Computed values

Compound	Space group	Method	Result
Ca2Zn2As3	C2/m	r²SCAN	electron mass (along b) 0.22 m_e; electron mass (at 15° from the normal to the ab plane) 0.24 m_e; electron mass (at 15° from a) 1.2 m_e
Rb2Pd3ZrS6	Fmmm	r²SCAN	electron density of states mass 1.2 m_e; effective density of conduction states at 300 K 3.3e+19 per cm³; distance to the next conduction band 0.14 eV; hole mass 2.2 m_e; hole density of states mass 5.6 m_e; effective density of valence states at 300 K 3.3e+20 per cm³
CsLiMoO4	F-43m	r²SCAN	bulk modulus 37 GPa
C20H13ClN2O3S	P-1	r²SCAN+rVV10	formation energy 0.0 eV per atom
SrCo3As2	P-1	r²SCAN	states at the Fermi level per eV per atom of its element (Sr 4d) 0.15; states at the Fermi level per eV per atom of its element (Co 3d) 0.60; states at the Fermi level per eV per atom of its element (As 4s) 0.018; states at the Fermi level per eV per atom of its element (As 4p) 0.23
CsPuTeO6	Imma	r²SCAN	nearest neighbours (Te–O) 1.91 Å; nearest neighbours (Pu–O) 2.09 Å; nearest neighbours (Cs–O) 3.32 Å
LaCuAl5	P4/mmm	r²SCAN	resistivity times mean free path along worst axis 20.3 ×10⁻¹⁶ Ω m²
Ru2I5Cl	Amm2	r²SCAN+rVV10	reflectance (450 nm) 28 %; reflectance (550 nm) 33 %; reflectance (633 nm) 30 %; reflectance (650 nm) 30 %
K2Li2SrF7	C2/m	r²SCAN	volume 13 Å³ per atom
Cs2SrVI6	Fm-3m	r²SCAN+U+rVV10 shifted to the HSE06 gap	onset of direct absorption at 10 per μm 4.79 eV; direct absorption at 589 nm 0.00 per μm; efficiency of an ideal solar cell 0.5 μm thick by direct absorption 0.0 %
Ag5Os2Cl12	P-1	r²SCAN+rVV10	nearest neighbours (Os–Os) 2.22 Å; nearest neighbours (Os–Cl) 2.28 Å; nearest neighbours (Ag–Cl) 2.46 Å
Cr2Fe21B6	Fm-3m	r²SCAN + SOC	orbital moments (spins along a, Cr) -0.026 μB
AuInO2	R-3m	r²SCAN	elastic constant (C11) 185 GPa; elastic constant (C12) 82.2 GPa; elastic constant (C13) 113 GPa; elastic constant (C33) 351 GPa; elastic constant (C44) 15.6 GPa; elastic constant (C14) 1.1 GPa
KNa2PO3S	Cm	r²SCAN	theoretical least direct gap 4.96 eV
C6H6N10O8	P-1	r²SCAN+rVV10	electrons per atom (filled shells, N 2p) 2.8; band centre from the valence band top (filled shells, N 2p) -6.37 eV
KMnPO4·H2O	Pmn2_1	r²SCAN+U	Neel temperature 11 K; mean field temperature 30 K; Curie Weiss temperature -41 K; magnon bandwidth 3.3 meV; fastest magnon speed 1.2 km/s
Ca4BiTe2I	I4/mmm	r²SCAN+rVV10	energy above hull 16 meV/atom; cohesive energy 3.87 eV/atom; density 4.74 g/cm³; formation energy with spin-orbit coupling -1.623 eV/atom
TaNiCu	P-6m2	r²SCAN	resistivity times mean free path along worst axis 8.89 ×10⁻¹⁶ Ω m²
Eu3S4	I-43d	r²SCAN	wavelength (dip in reflectance) 660 nm; reflectance (dip in reflectance) 9 %
Ni3Ir	C2/m	r²SCAN	interband ε2 (0.5 eV) 118; interband ε2 (0.75 eV) 93; interband ε2 (1 eV) 66; interband ε2 (1.25 eV) 50; interband ε2 (1.5 eV) 40; interband ε2 (2 eV) 27
USe2Cl2	C2/m	r²SCAN+rVV10	hole mass (at 2° from the normal to the bc plane) 48 m_e
PdAl2	I4/mmm	r²SCAN	field gradient Vzz (Pd) -4.27 ×10²¹ V/m²; field gradient's asymmetry (Pd) 0.00; quadrupole coupling size (Pd) 68.1 MHz; highest NQR line (Pd) 20.4 MHz; field gradient Vzz (Al) -1.62 ×10²¹ V/m²; field gradient's asymmetry (Al) 0.00
C9H6FeO8	P-1	r²SCAN+rVV10	electron mass (at 16° from [011]) 27 m_e; electron mass (at 16° from [1−10]) 50 m_e
Ba2PuOsO6	Fm-3m	r²SCAN	sizes of spin moments (with spin-orbit coupling, Pu) 3.72 μB; sizes of spin moments (with spin-orbit coupling, Os) 1.06 μB